DFT results

gallium zinc oxide (amorphous, 2 Ga per 1 Zn), O atom (bonded to 2 Ga at 1.79 to 1.82 Å), quenched structure 4, no defects
functional: r2SCAN
remark: such values missed their lab check; a learned potential made the glass
C_Q(¹⁷O): 5.35 MHz
ηQ: 0.71

amorphous InGaZnO_x (In/Ga/Zn molar ratio 2/3/1), O atom (bonded to 1 In, 2 Ga and 1 Zn; 3.53 Å from the defect) at interstitial H (charge -1; as a hydroxyl; nearest metals Ga at 2.5 Å, In at 2.7 Å, In at 2.8 Å, In at 3.0 Å and Ga at 3.0 Å)
functional: r2SCAN
remark: such values missed their lab check; a learned potential made the glass; it may ionize in a larger cell; metals trap two of the electrons, and in HSE06 such forms are almost never as stable as charge +1
C_Q(¹⁷O): -3.39 MHz
ηQ: 0.20

indium gallium oxide (amorphous, 1 In per 2 Ga), O atom (bonded to 2 In and 1 Ga; 3.68 Å from the defect) at interstitial H (charge -1; as H on metal; nearest metals In at 1.7 Å, In at 2.3 Å, Ga at 3.0 Å, In at 3.1 Å and Ga at 3.1 Å)
functional: r2SCAN
remark: such values missed their lab check; a learned potential made the glass; usually not the lowest form at this charge
C_Q(¹⁷O): 4.03 MHz
ηQ: 0.28

amorphous In-Ga oxide (In:Ga = 1:5), O atom (bonded to 1 In and 2 Ga; 3.62 Å from the defect) at an O vacancy (charge +2; the missing O was bonded to 2 Ga; nearest metals Ga at 2.7 Å, Ga at 2.7 Å, Ga at 2.9 Å, Ga at 2.9 Å and Ga at 3.4 Å)
functional: HSE06 on r2SCAN geometries
remark: such values missed their lab check; a learned potential made the glass; includes a lasting rearrangement of the glass
C_Q(¹⁷O): 6.27 MHz

amorphous In-Zn oxide (In:Zn = 2:1), O atom (bonded to 4 In; 3.25 Å from the defect) at an O vacancy (charge 0; the missing O was bonded to 2 In and 1 Zn; nearest metals In at 1.5 Å, In at 1.9 Å, Zn at 2.1 Å, Zn at 3.6 Å and In at 3.6 Å)
functional: HSE06 on r2SCAN geometries
remark: such values missed their lab check; a learned potential made the glass; includes a lasting rearrangement of the glass
C_Q(¹⁷O): 2.36 MHz

amorphous InGaZnO_x (In/Ga/Zn molar ratio 3/2/1), O atom (bonded to 3 In and 1 Ga; 2.79 Å from the defect) at an O vacancy holding one H (charge +1; as H on metal; the missing O was bonded to 1 In, 1 Ga and 1 Zn; nearest metals Ga at 1.7 Å, In at 2.0 Å, Zn at 3.2 Å, Ga at 3.2 Å and In at 3.7 Å)
functional: LAK on r2SCAN geometries
remark: such values missed their lab check; a learned potential made the glass; includes a lasting rearrangement of the glass
C_Q(¹⁷O): 2.41 MHz